Within r2SCAN meta-GGA, La4Zn5P (#164) (remark: the magnetic order is undecided) is found to have a site magnetic moment (max.) of 0.17 μB, a magnetisation μ_0M of 0.08 T and an absolute value of the spin polarization at E_F of 11 %. chromium aluminum carbide MAX phase was studied in DFT (PBEsol), where its E_form equals -0.23 eV/atom.